r2SCAN+rVV10 predicts that ordered GaSi₀.₂₅Ge₀.₇₅Te [Cm] has a density of 5.231 g/cm3, an avg. NN distance rNN of 2.494 Å, a lattice parameter a of 23.45 Å, a cell length b of 4.036 Å, a unit cell dimension c of 6.979 Å and a cell angle beta (conventional cell) of 95.69 °. r2SCAN meta-GGA gives Si₃Ge₂Sn [I4̄m2] a calculated energy gap of 0.38 eV. HSE06 hybrid DFT gives alpha-SnS a calculated Eg^dir of 1.692 eV. In the lab, it shows a smallest direct gap of 1.3 eV (orthorhombic). r2SCAN meta-GGA gives AuAgLi₆O₂ [P6̄m2] a calculated energy gap of 0.33 eV.